Computed values

CaO2 [Pa-3] / HSE06 hybrid DFT / E_form -1.99 eV atom⁻¹; vs measured: CaO2 (C11, I4/mmm): formation enthalpy -652.7 kJ/mol (298.15 K)
Rh2CoAl3 [P4/mmm] / DFT-LDA (remark: doubtful: it includes the strain energy of another functional's geometry) / E_form -0.93 eV atom⁻¹
WPtS2Se2 [Pm, #6] / vdW-DF-cx (remark: doubtful: it includes the strain energy of another functional's geometry) / E_form -0.31 eV atom⁻¹
Al2B5N4P3 [Imm2, #44] / r2SCAN meta-GGA / E_form -0.40 eV atom⁻¹